compound & space group & system & functional & remark & ²⁵Mg HFC principal component A$_{ii}$ (smallest in magnitude) [MHz] & ²⁵Mg principal hyperfine coupling constant of intermediate magnitude [MHz] & ²⁵Mg HFC principal component A$_{ii}$ (largest in magnitude) [MHz] \\
\hline
magnesium oxide & - & $\mathrm{Li_{Mg}}$-$\mathrm{H_{i}}$, charge -1, spin 1/2, about C3v symmetry, nucleus: Mg with 1 H at 1.97 Å and 6 O at 2.10 to 2.14 Å, 1.97 Å from the atom with the most spin, mean of 3 alike & HSE06 & this charge is never the stable one; the isotropic part lacks core polarization & 1.65 & 3.42 & 3.42 \\
monoclinic zirconia & P2$_{1}$/c & $\mathrm{Mg_{Zr}}$-$\mathrm{H_{i}}$, charge 0, spin 1/2, about C1 symmetry, nucleus: Mg with 6 O at 2.05 to 2.35 Å and 1 H at 2.12 Å, part of the defect, 2.56 Å from the atom with the most spin & HSE06 & this charge is never the stable one; the isotropic part lacks core polarization & 1.46 & 2.21 & 2.22 \\
monoclinic hafnium oxide & P2$_{1}$/c & $\mathrm{C_{O}}$-$\mathrm{Mg_{Hf}}$, charge 0, spin 1, on the O site with 3 Hf at a mean 2.08 Å, about C1 symmetry, nucleus: Mg with 6 O at 1.99 to 2.31 Å and 1 C at 2.36 Å, part of the defect, 2.36 Å from the atom with the most spin & HSE06 & the ground state is unsure; the isotropic part lacks core polarization & 0.14 & 1.08 & 1.36 \\
4H-SiC & P63mc & Mg on Si's site next to Mg on Si's site, 4H polytype, charge 0, spin 2, on the hexagonal site of Si and the quasi-cubic site of Si, about C1 symmetry, nucleus: Mg with 4 C at 2.06 to 2.13 Å, part of the defect, 2.06 Å from the atom with the most spin & HSE06 & a state with opposed spins is lower; the ground state is unsure; the isotropic part lacks core polarization & 4.48 & 4.94 & 6.66 \\